When Al2C3N6 (R-3c) is calculated with r2SCAN+rVV10, the net spin moment is 0.00 Bohr magnetons per atom. When Ga3SiCN3 (Pm) is calculated with r²SCAN, the net spin moment is 0.00 Bohr magnetons per atom. We ran r²SCAN on Cu3Pd4Si (I4/mmm) and found that its net spin moment is 0.00 Bohr magnetons per atom. When Y3Ga4 (Immm) is calculated with r²SCAN (remark: the magnetic order is undecided), the net spin moment is 0.10 Bohr magnetons per atom. We ran r²SCAN on IrCa2 (Fm-3m) and found that its net spin moment is 0.00 Bohr magnetons per atom. When CaTaO2N (Pmc21) is calculated with HSE06, the net spin moment is 0.00 Bohr magnetons per atom. When NbNiLiO4 (P4_322) is calculated with HSE06 (remark: the magnetic order is undecided), the net spin moment is 0.29 Bohr magnetons per atom. We ran HSE06 on SnLa3N2 (C2/m) (remark: the magnetic order is undecided) and found that its net spin moment is 0.07 Bohr magnetons per atom. When Cs16BrF15 (Fm-3m) is calculated with r²SCAN, the net spin moment is 0.00 Bohr magnetons per atom. We ran r²SCAN on Zn4B6O13 (I-43m) and found that its net spin moment is 0.00 Bohr magnetons per atom. We ran r²SCAN on Mo3TlS3 (P6_3/m) and found that its net spin moment is 0.00 Bohr magnetons per atom. When PbSrGeO5 (C2/c) is calculated with r²SCAN, the net spin moment is 0.00 Bohr magnetons per atom. We ran r²SCAN on Y16NiW7O48 (P1) (remark: the magnetic order is undecided) and found that its net spin moment is 0.03 Bohr magnetons per atom. We ran PBEsol on AlMgSi (Pnma) and found that its net spin moment is 0.00 Bohr magnetons per atom. When Al4Fe3Mn (Im-3m) is calculated with PBEsol (remark: the magnetic order is undecided), the net spin moment is 0.00 Bohr magnetons per atom. When Pt2Ca3Si2 (Pbcm) is calculated with r²SCAN, the net spin moment is 0.00 Bohr magnetons per atom.